Computed values

When monoclinic BaSiSe3 in C2/m is calculated with DFT-HSE06, the lattice constant a is 11.52 Å, the lattice constant b is 9.406 Å, the lattice constant c is 5.431 Å, the density is 4.553 g/cm³, the mean distance to the nearest neighbour is 2.463 Å and the β of the conventional cell is 94.30 °.

When ZnSiAs2 in R3m is calculated with DFT-r2SCAN, the lattice constant a is 3.957 Å, the lattice constant c is 19.28 Å, the density is 4.638 g/cm³, the mean distance to the nearest neighbour is 2.355 Å, the shortest distance from Zn to its first shell of neighbours is 2.369 Å and the longest distance from Zn to its first shell of neighbours is 2.533 Å. In the lab, ZnSiAs2 (chalcopyrite, I-42d) shows a density of 4.7 g/cm³.

We ran DFT-r2SCAN on MgSi2 in R-3m and found that its lattice constant a is 3.731 Å, its lattice constant c is 14.24 Å, its density is 2.335 g/cm³ and its mean distance to the nearest neighbour is 2.536 Å.

We ran r2SCAN+rVV10 on trigonal Ti3S2Te4 in P3m1 and found that its lattice constant a is 3.643 Å, its lattice constant c is 19.43 Å, its density is 5.340 g/cm³, its mean distance to the nearest neighbour is 2.611 Å, its shortest distance from Ti to its first shell of neighbours is 2.417 Å and its longest distance from Ti to its first shell of neighbours is 2.745 Å.